1. non-crystalline InGaZnO₄ formed by cooling at 270 kelvin per picosecond, Zn atom (with a share of the trapped electrons; neighbours O at 1.95, 1.97 and 2.01 Å; nearest metal Ga at 2.56 Å; 1.66 Å from the defect) at an O vacancy (charge 0; the missing O was bonded to 1 In, 1 Ga and 2 Zn; nearest metals Zn at 1.7 Å, Zn at 1.7 Å, Ga at 1.7 Å, In at 2.4 Å and In at 3.4 Å): LAK ΔSCF on r²SCAN geometries (remark: not checked against measurements; a learned potential made the glass; includes a lasting rearrangement of the glass) core-level Zn 2p binding-energy shift (relative to its element's mean in the defect-free film) -0.43 eV